DFT results

1. pair of neutral O and Ca atoms in vacuum, ΔE = E_pair − ΣE_atom, lowest electronic state identified: scalar-relativistic PBE0 (remark: not checked against measurements) interatomic potential at 0.1 Å 11712.2 eV, interatomic potential at 0.125 Å 8215.4 eV, interatomic potential at 0.15 Å 6049.3 eV, interatomic potential at 0.2 Å 3551.3 eV, interatomic potential at 0.25 Å 2226.6 eV, interatomic potential at 0.3 Å 1475.9 eV
2. conversion of the ring species cyclo[CH2CH2CH2CHCH]* to cyclo[CH2CH2CHCHCH]* with release of H* onto W(110): harmonic transition-state theory on optB88-vdW//rev-vdW-DF2 (remark: the same calculation in rev-vdW-DF2 missed its lab check on barriers) base-10 logarithm of the forward reaction rate constant in s⁻¹ at 200 °C 9.3, base-10 logarithm of the forward reaction rate constant in s⁻¹ at 300 °C 10.0, base-10 logarithm of the forward reaction rate constant in s⁻¹ at 400 °C 10.4, lg(k_rev/s⁻¹) at 300 °C, site-normalised, unit coverages 6.9, log₁₀ of the surface reaction probability per collision from the gas phase at 300 °C 0.0
3. freestanding HfO2 membrane with (100) faces and 6 cation layers, derived from the polar oIII polymorph (Pca2_1), bulk P along [001], HF surface density of 1 per 25 Å² on each of the two faces: r2SCAN+rVV10 (remark: not checked against measurements) E_surf (mean of both faces, relative to the crystal and free HF at 0 K) 0.31 J m-2, E_rel w.r.t. monoclinic P21/c bulk and HF(g) at 0 K 125.2 meV per cation, bulk energy difference ΔE, parent phase minus monoclinic (P21/c) phase 44.8 meV per cation, average adsorption energy E_ads per HF molecule, referenced to the clean slab (negative if favourable) -2.650 eV
4. tetragonal (P42/nmc) ZrO2 with Mg on 3.12% of the cation sites and compensating vacancies on 1.56% of the O sites, clamped to the polar phase's (111) plane at +3% biaxial strain, in its own lowest orientation, one quasi-random Zr31MgO63 cell: r2SCAN+rVV10 (remark: the tetragonal cell is distorted, and is tetragonal only on average) volume per cation 34.48 Å3, average in-plane normal stress, (σ_1 + σ_2)/2, tension positive 4.0 GPa
5. bond scission of adsorbed BH2I that gives BHI* and H* on copper (111): harmonic transition-state theory on r2SCAN+rVV10//rev-vdW-DF2 (remark: the same calculation in rev-vdW-DF2 missed its lab check on barriers; only an estimate, as no saddle converged; a reactant or product has no intact minimum) lg(k_rev/s⁻¹) at 300 °C, site-normalised, unit coverages 2.8
6. XeF2 on a Si(100)-(2×1) slab whose dimer atoms each carry one Cl, undissociated, 0.85 molecules/nm²: RPBE-D3//r2SCAN+rVV10 (remark: not checked against measurements; at best metastable, as a reacted form is lower in r2SCAN+rVV10) binding energy to the surface (negative if bound) 0.00 eV
7. hydroxylated monoclinic ZrO2 (-111) surface with a bridging OH density of 4.5 nm⁻², reaction C6H11* + H2 → C6H12 + H* at a full inhibitor layer of 3-hexyne (bound by hexyne + H* → C6H11*; 3.0 per nm²), surface cell area 1.33 nm²: rev-vdW-DF2//r2SCAN+rVV10 (remark: r2SCAN+rVV10 missed its lab check on layers' densities and losses; the adsorbed and transition states count from slightly different forms of the surface; the reference surface relaxed to a lower form) activation energy E_a referenced to the adsorbed state 2.56 eV
8. amorphous InGaZnO_x (In/Ga/Zn molar ratio 1/3/6), O atom (neighbours Zn at 1.89 Å (which has 2 O), Zn at 1.97 Å (4 O), Zn at 1.99 Å (4 O), Zn at 2.03 Å (4 O); 3.07 Å from the defect) at an O vacancy holding one H (charge 0; as H on metal; the missing O was bonded to 1 Ga and 3 Zn; nearest metals Zn at 1.8 Å, Ga at 1.9 Å, Zn at 2.2 Å, Zn at 2.7 Å and Zn at 3.5 Å): HSE06 on r2SCAN geometries (remark: not checked against measurements; a learned potential made the glass; it may ionize in a larger cell; this form is never the stable one in HSE06) contact hyperfine parameter for O-17 -50.5 MHz, ¹⁷O hyperfine principal value (smallest in magnitude) -40.4 MHz, intermediate-magnitude ¹⁷O A-tensor principal component -40.7 MHz, ¹⁷O hyperfine tensor eigenvalue of greatest magnitude -70.5 MHz
9. silicon carbide (SiC) (P63mc), 4H, (11-22)[11-2-3] shear, all other stress components relaxed: r²SCAN lowest phonon frequency on a small supercell's q-grid at shear strain γ = 29.8% (zone-center acoustic modes omitted, negative for an unstable mode) 3.97 THz
10. bare (0001)-oriented ruthenium surface, C atom (bonded to H, 2 C and Hf; one of 9 alike) of intact adsorbed HfCp2Cl2, at a coverage of 0.99/nm²: r2SCAN ΔSCF on r2SCAN+rVV10 geometries (remark: not checked against measurements; at best metastable, as a reacted form is lower) core-level C 1s binding-energy shift (relative to C bonded to H, 2 C and Hf in gaseous HfCp2Cl2, after adding the adsorbate-free surface's work function) -0.72 eV, initial-state part of the C 1s shift (relative to C bonded to H, 2 C and Hf in gaseous HfCp2Cl2, after adding the adsorbate-free surface's work function) 1.45 eV, final-state (screening) part of the C 1s shift (relative to C bonded to H, 2 C and Hf in gaseous HfCp2Cl2, after adding the adsorbate-free surface's work function) -2.17 eV
11. Si36F8O68 model of FSG (SiOF) containing 7 atom % F, reaction Si-O + HF → Si-F + H-O of one molecule with one Si-O bond, attack on the Si of an SiO4 unit at one 1.63 Å bond chosen for a low saddle point, leaving O shared by 2 Si with a bridging angle of 132°: r2SCAN on r2SCAN+rVV10 geometries (remark: barely checked against measurements; the glass is a bond-switching model; probably about 0.2 eV too low, to judge by coupled cluster on molecules; the highest of 2 saddles) transition state energy E_TS (referenced to the free gas and pristine glass) 0.71 eV, E_a (from the molecule's lowest state next to the bond) 1.08 eV
12. ionizing electron–AlCl(OH)2 collision in the gas phase that yields the AlCl(OH) cation, a neutral OH fragment and 2 free electrons: ωB97M-V//ωB97X-D3(BJ) (remark: not checked against measurements) thermodynamic energy threshold E_thr at 0 K 12.96 eV
13. intact Si–O bond close to the interface between amorphous SiO2 and the amorphous InGaZnO4 beneath it (model 2), 0.8 Å into the amorphous SiO2 from interface 2, total charge 0, reaction: Si-O + H2 → Si-H + H-O: HISS (remark: one path at one site in one model; an end point may not be fully relaxed; the path dips below its start; not checked against measurements) energy of the initial state with respect to the neutral site plus free H2 0.24 eV
14. gas-phase dissociation Te(NH2)(NEtMe)⁻ → Te(NH2) + NEtMe⁻: ωB97M-V//ωB97X-D3(BJ) (remark: not checked against measurements) ΔE of dissociation at 0 K 1.52 eV
15. C2H4 adspecies on the Al termination of RuAl(100): rev-vdW-DF2 change in zero-point energy upon adsorption 0.01 eV, net atoms-in-molecules (AIM) charge of the adsorbate -1.44 e, ΔΦ (after minus before adsorption) at one adsorbate per 1.07 nm² 0.56 eV, highest-frequency harmonic mode of the adsorbate 2935 cm⁻¹
16. reaction SiH3CH3* → CH3* + SiH3* on Ru/Si-terminated CsCl-type RuSi(110): optB88-vdW//rev-vdW-DF2 (remark: the same calculation in rev-vdW-DF2 missed its lab check; it probably has a faster way to split) E_a from the adsorbed reactant 1.36 eV, E_TS relative to the gas-phase reactant -0.11 eV
17. pair of neutral Ru and Os atoms in vacuum, lowest-energy state found, ratio of the interatomic potential to the unscreened nuclear repulsion: scalar-relativistic r2SCAN (remark: not checked against measurements; lacks spin-orbit coupling, which matters here) screening function at an interatomic distance of 1.8 Å -5.07e-05, screening function at an interatomic distance of 2 Å -0.000131
18. the reaction Ta((CH3)3CN)(N(CH3)2)3* → Ta((CH3)3CN)(CH3NCH2)(N(CH3)2)2* + H* on Al-terminated Al3Ta(110): harmonic transition-state theory on rev-vdW-DF2 (remark: this method missed its lab check on barriers; the barrier may be too low, as DFT didn't follow the whole path) base-10 logarithm of the forward reaction rate constant in s⁻¹ at 200 °C 0.9, base-10 logarithm of the forward reaction rate constant in s⁻¹ at 300 °C 3.0, base-10 logarithm of the forward reaction rate constant in s⁻¹ at 400 °C 4.4, lg(k_rev/s⁻¹) at 300 °C, site-normalised, unit coverages 2.5, log₁₀ of the surface reaction probability per collision from the gas phase at 300 °C 0.0
19. the gas-phase dissociative ionization e⁻ + B(vinyl)Cl2 → BCl2⁺ + C2H3 + 2 e⁻: B2GP-PLYP-D3(BJ)//ωB97X-D3(BJ) (remark: not checked against measurements) thermodynamic energy threshold E_thr at 0 K 12.27 eV
20. bare Co(0001), Si atom (in SiH; bonded to H, and to 3 Co of the surface) of reacted SiH2I2 (split into SiH (on Co), H (on Co) and 2 × I (on Co)), coverage 1.19 per nm²: RPBE ΔSCF on r2SCAN+rVV10 geometries (remark: not checked against measurements; other products may be lower) chemical shift of the silicon 2p3/2 binding energy relative to Si with 2 H and 2 I neighbours in SiH2I2 vapour, with the surface's pre-adsorption work function added -4.06 eV
21. originally pristine, bare β-phase Si3N4(10-10) surface with 3 O in place of 2 N at each of 1.5 locations per square nanometer, 1.32 nm² supercell: r2SCAN+rVV10 (remark: a rebuilt layer, which a real surface needn't reach) VBM of the upper half of the slab vs. vacuum -6.17 eV, CBM of the slab's upper half vs. vacuum -3.20 eV
22. a-InGaZnO4 functionalized with OH at 6.9 groups/nm², S atom (in SH; bonded to H, and to Zn of the surface; accepting 2 H bonds from O, donating an H bond to O) of reacted H2S (split into SH (on Zn) and H (on O)), at a coverage of 0.86/nm²: HSE06 ΔSCF on r2SCAN+rVV10 geometries (remark: its lab check passed, but had no case like this; one small patch, and a learned potential made the glass; the surface is metastable, as it has a lower form; other products may be lower) S 2p3/2 XPS binding energy referred to the vacuum level of the surface before adsorption and calibrated to a single measured peak 166.58 eV
23. amorphous SiC:H with a hydrogen content of 42 at.% (simulation cell Si40C44H60), reaction Si-C + NH3 → Si-NH2 + H-C of one molecule with one Si-C bond, at a representative 1.88 Å Si–C bond, with the attacked Si coordinated by 4 C, and the leaving C by 2 H and 2 Si at 107°, 108° and 111° to that bond: r2SCAN+rVV10 (remark: this method missed its lab check on reaction energies; the glass is a bond-switching model) ΔG_r (T = 25 °C, p_i = 1 bar for every gas) 1.84 eV, ΔG_r (T = 400 °C, p_i = 1 bar for every gas) 2.47 eV, ΔG_r (T = 900 °C, p_i = 1 bar for every gas) 3.28 eV
24. a free-standing (210) film of 5 cation layers cut from rock salt (Fm-3m) MgO, bare: r2SCAN+rVV10 (remark: not checked against measurements) mean cation q_Bader (cation layer 1 from the surface, two-face average) 1.66 e, mean cation q_Bader (cation layer 2 from the surface, two-face average) 1.66 e, mean cation q_Bader (cation layer 3 from the surface, two-face average) 1.67 e